{"compound": "Mn5Co6Ge", "space_group": "P-3m1", "method": "DFT-r2SCAN", "largest local moment [Bohr magnetons]": 3.08, "J_s [T]": 1.78, "magnitude of the spin polarization at the Fermi level [%]": 99, "energy advantage of parallel spin alignment over the best alternative arrangement [meV per magnetic atom]": 11}